Simulation summary

formula; system; theory; remark; result
amorphous 1:1:4 indium-gallium-zinc oxide; "Zn atom (bonded to 4 O; 3.40 Å from the defect) at an O vacancy (charge +2; the missing O was bonded to 1 In and 3 Zn; nearest metals Zn at 2.4 Å, Zn at 2.4 Å, Zn at 2.4 Å, In at 2.6 Å and Zn at 3.1 Å)"; r²SCAN; "such values missed their lab check; a learned potential made the glass; includes a lasting rearrangement of the glass"; "⁶⁷Zn quadrupole coupling C_Q (eQV_zz/h) 19.9 MHz; EFG asymmetry parameter η 0.25"
a-InGaZnO4 (low density, 5.24 g/cc); "Zn atom (bonded to 4 O; 2.21 Å from the defect) at an O vacancy (charge +2; the missing O was bonded to 1 In and 2 Zn; nearest metals Zn at 2.2 Å, In at 2.4 Å, Zn at 3.0 Å, Ga at 3.1 Å and Ga at 3.2 Å)"; LAK on r2SCAN geometries; "such values missed their lab check; a learned potential made the glass"; ⁶⁷Zn quadrupole coupling C_Q (eQV_zz/h) 31.0 MHz
amorphous In-Zn-O with In:Zn = 1:5; "Zn atom (bonded to 4 O; 2.28 Å from the defect) at interstitial H (charge -1; as H on metal; nearest metals Zn at 1.7 Å, Zn at 1.9 Å, Zn at 2.3 Å, Zn at 2.6 Å and Zn at 3.1 Å)"; HSE06 on r2SCAN geometries; "such values missed their lab check; a learned potential made the glass; usually not the lowest form at this charge"; ⁶⁷Zn quadrupole coupling C_Q (eQV_zz/h) 12.8 MHz
amorphous In-Ga-Zn oxide (In:Ga:Zn = 2:1:1); "Zn atom (bonded to 4 O; to 3 O without the defect; 2.42 Å from the defect) at interstitial H (charge -1; as a hydroxyl; nearest metals Zn at 2.4 Å, Ga at 2.9 Å, In at 2.9 Å, In at 2.9 Å and In at 3.0 Å)"; LAK on r2SCAN geometries; "such values missed their lab check; a learned potential made the glass; it may ionize in a larger cell; metals trap two of the electrons, and in HSE06 such forms are almost never as stable as charge +1"; ⁶⁷Zn quadrupole coupling C_Q (eQV_zz/h) 50.4 MHz
amorphous In-Zn oxide (In:Zn = 1:3); "Zn atom (bonded to 4 O; 3.71 Å from the defect) at an O vacancy (charge 0; the missing O was bonded to 1 In and 3 Zn; nearest metals Zn at 1.8 Å, Zn at 1.8 Å, Zn at 1.8 Å, In at 2.2 Å and Zn at 3.1 Å)"; LAK on r2SCAN geometries; "such values missed their lab check; a learned potential made the glass; includes a lasting rearrangement of the glass"; ⁶⁷Zn quadrupole coupling C_Q (eQV_zz/h) 22.2 MHz
amorphous 1:3:2 indium-gallium-zinc oxide; "Zn atom (bonded to 4 O; 3.59 Å from the defect) at an O vacancy (charge 0; the missing O was bonded to 3 Ga; nearest metals Ga at 1.4 Å, Ga at 1.6 Å, Ga at 3.3 Å, Zn at 3.3 Å and Zn at 3.3 Å)"; HSE06 on r2SCAN geometries; "such values missed their lab check; a learned potential made the glass"; ⁶⁷Zn quadrupole coupling C_Q (eQV_zz/h) -9.9 MHz
amorphous 3:1:2 indium-gallium-zinc oxide; "Zn atom (bonded to 4 O; 2.66 Å from the defect) at interstitial H (charge +1; as a hydroxyl; nearest metals Zn at 2.5 Å, In at 2.5 Å, Zn at 2.7 Å, In at 2.8 Å and Ga at 3.5 Å)"; LAK on r2SCAN geometries; "such values missed their lab check; a learned potential made the glass; includes a lasting rearrangement of the glass"; ⁶⁷Zn quadrupole coupling C_Q (eQV_zz/h) -18.7 MHz